HSE gives a 2D sheet of InGaS₂ (remark: doubtful: it includes the strain energy of another functional's geometry) an energy of mixing from GaS and InS as such sheets of 14.40 meV/atom.